First-principles data

α-PbO2-type (TiO2)_16 cell with La occupying 1 and V occupying 1 of the Ti positions, energetically preferred among sampled configurations, mechanically free by PBEsol (remark: the same calculation in r2SCAN+rVV10 missed its lab check; the rutile cell is partly reconstructed; the rutile cell can't hold a distortion that may lower it; the α-PbO2-type cell is partly reconstructed; these methods wrongly put other TiO2 phases below rutile; the α-PbO2-type cell's phonons weren't tested) -> ΔE vs. rutile -41.9 meV per formula unit
α-PbO2-structured TiO2 with 1 C replacing Ti for every 16 formula units, at equilibrium lattice parameters by PBEsol (remark: the same calculation in r2SCAN+rVV10 missed its lab check; these methods wrongly put other TiO2 phases below rutile; the α-PbO2-type cell's phonons weren't tested) -> ΔE vs. rutile -5.3 meV per formula unit
α-PbO2-type (TiO2)_16 cell with Sc occupying 2 and W occupying 1 of the Ti positions, energetically preferred among sampled configurations, mechanically free by LDA (remark: the same calculation in r2SCAN+rVV10 missed its lab check; the rutile cell can't hold a distortion that may lower it; these methods wrongly put other TiO2 phases below rutile; the α-PbO2-type cell's phonons weren't tested) -> ΔE vs. rutile -33.5 meV per formula unit
anatase cell of 16 TiO2 units with indium replacing 1 of the titanium atoms and 1 Li in the interstices, energetically preferred among sampled configurations, mechanically free by HSE06 on r2SCAN+rVV10 geometries (remark: the same calculation in r2SCAN+rVV10 missed its lab check; the rutile cell can't hold a distortion that may lower it; these methods wrongly put other TiO2 phases below rutile) -> ΔE vs. rutile -89.4 meV per formula unit
TiO2 (anatase, 16 f.u.) with Ti partially replaced by 1 Lu and 1 Ta, energetically preferred among sampled configurations, mechanically free by r2SCAN+rVV10 (remark: this method missed its lab check; the rutile cell can't hold a distortion that may lower it; these methods wrongly put other TiO2 phases below rutile) -> ΔE vs. rutile 5.9 meV per formula unit
TiO2 (anatase, 16 f.u.) with Ti partially replaced by 3 Sb and 1 Li, energetically preferred among sampled configurations, mechanically free by PBEsol (remark: the same calculation in r2SCAN+rVV10 missed its lab check; the rutile cell can't hold a distortion that may lower it; these methods wrongly put other TiO2 phases below rutile) -> ΔE vs. rutile 16.1 meV per formula unit